Computed values

[r2SCAN+rVV10] monoclinic KTlS [P2₁/m, monoclinic]: ρ = 4.97 g/cm³, decomposition energy (negative if stable) = -28 meV atom⁻¹, E_coh per atom = 3.00 eV/atom
[GGA-PBEsol] half-Heusler yttrium platinum antimonide: incompressibility = 110 GPa
[r2SCAN+rVV10] BaLaF5 [C2/c]: volume = 16.2 Å^3/atom
[r2SCAN+U+V (U and V by linear response)] tetragonal CuCdF₄ [I4/mcm, tetragonal], element: Cu: DFT+U+V bandgap Eg (r2SCAN functional) = 4.52 eV
[r²SCAN] rhombohedral CoRh₄Si₂ [R3̄m, rhombohedral]: largest atomic magnetic moment = 2.17 μB, spontaneous magnetization = 0.00 T, modulus of the electron spin polarization P(EF) = 0.00 %, energy of the lowest non-ferromagnetic order relative to the ferromagnetic state = -62 meV per magnetic atom
[r2SCAN+DMFT at 600 K] perovskite CaRhO₃ [Pnma, orthorhombic]: magnetic-ion PDOS normalized to the total DOS at the poorer DMFT gap edge (0 when the gap is absent or determined by a wide band) = 0.00 %
[r²SCAN] tetragonal Zr₄Fe₄Ge₇ [I4/mmm, tetragonal]: calculated band gap Eg = 0.00 eV
[G0W0@r2SCAN, before the exciton] yttrium gallium garnet (YGG): calculated G0W0 band gap without excitonic effects = 6.04 eV
[HSE] tetragonal SrLa₂Sc₂O₇ [I4/mmm, tetragonal]: E (HSE06) = 196 GPa, modulus of rigidity from HSE06 = 77 GPa, bulk modulus B = 148.3 GPa
[r²SCAN] CaTaN2 [R-3m]: volume = 12.0 Å^3/atom
[HSE] monoclinic Mg₈V₅O₁₆ [C2/m, monoclinic]: calculated Eg (direct) = 2.00 eV
[r2SCAN+DMFT at 600 K] Na5Ni9O16 [P2/m]: relative spectral weight of the magnetic ions at the poorer edge of that gap = 6 %
[r²SCAN] AgMnF6 [P-1] (remark: the magnetic order is undecided): largest atomic magnetic moment = 2.37 μB, spontaneous magnetization = 0.23 T, energy of the lowest non-ferromagnetic order relative to the ferromagnetic state = -31 meV per magnetic atom
[r2SCAN+U] trigonal BaMn₂F₆ [P3̄1m, trigonal]: shear modulus = 18 GPa, Young modulus = 50 GPa
[r2SCANh] half-Heusler TiRhSb [F4̄3m, cubic]: volume = 18.8 Å^3/atom
[r2SCAN+DMFT at 600 K with a fixed double counting, paramagnetic] tetragonal NbCuGe [P4/nmm, tetragonal]: PM-state E_gap (DMFT) = 0.0 eV, ratio of the DMFT effective mass to the band mass = 1.08, DMFT local moment μ_loc (instantaneous) = 1.709 μB, DMFT persistent local moment = 0.07 μB
[r²SCAN] rhombohedral CaZrP₂ [R3̄m, rhombohedral]: ΔEf = -1.48 eV/atom
[r²SCAN] triclinic AsTeSe₂ [P1, triclinic]: net spin moment = 0.00 Bohr magnetons per atom
[PBE0] AgAlSiO4 [R3c]: volume = 18.2 Å^3/atom
[r2SCAN+rVV10] MgZnSe2 [P-4m2], (112) surface: ionisation energy = 6.23 eV
[r²SCAN] monoclinic SbO₂(OH) [P2₁/c, monoclinic]: volume = 11.0 Å^3/atom
[r²SCAN] hexagonal P (elemental phosphorus) [P6₃/mmc, hexagonal]: ΔEf = 0.05 eV/atom; vs expt.: P (red): formation enthalpy = -0.191 eV/atom (298 K)
[HSE] Be2C [Fm-3m]: calculated Eg (direct) = 5.14 eV
[r²SCAN] tetragonal Fe₃Co₄In [P4/mmm, tetragonal]: ΔEf = -0.10 eV/atom
[HSE] trigonal Ba₂H₃I [P3̄m1, trigonal]: calculated band gap Eg = 3.13 eV
[r²SCAN] orthorhombic La₃BeSi₃ [Imm2, orthorhombic]: volume = 23.6 Å^3/atom
[derived from r2SCAN and from the RPA on formation and cohesion (on r2SCAN's orbitals)] Sc3CO2 [Immm]: RPA–DFT formation energy discrepancy = 0.04 eV/atom
[r2SCAN+rVV10] monoclinic InTeSe [P2₁/c, monoclinic]: net spin moment = 0.00 Bohr magnetons per atom
[derived from the RPA on formation and cohesion (on r2SCAN's orbitals)] LaCuNb2O7 [I-4m2]: ΔEf per O atom (RPA) = -4.20 eV
[derived from diffusion Monte Carlo on cohesion (with LDA's fixed nodes) and from the RPA on formation and cohesion (on r2SCAN's orbitals)] rock-salt BaO [Fm-3m]: cohesive-energy deficit in the random-phase approximation (RPA) = 0.10 eV/atom
[r²SCAN] Sr2Cu3O5 [Cmmm]: ΔEf = -1.71 eV/atom
[r²SCAN] monoclinic ZnBe₂Te₃ [Cc, monoclinic]: volume = 24.5 Å^3/atom